First-principles data

La6Co2Pd (space group P-31m), P-31m order with 33% unlike pairs by AM05 (remark: doubtful: it includes the strain energy of another functional's geometry) → formation energy -0.13 eV atom⁻¹
MgFe2O4 (space group Fd-3m) by DFT (PBEsol) (remark: not the ground state) → crystal density 4.499 g/cc, average distance from each atom to its closest neighbor 1.982 Å, lattice constant a 8.389 Å, average distance from the Fe site to its 6 nearest neighbors 2.013 Å [measured: density 4.5 g/cm³ (cubic), a = 8.36 Å (spinel, 298 K)]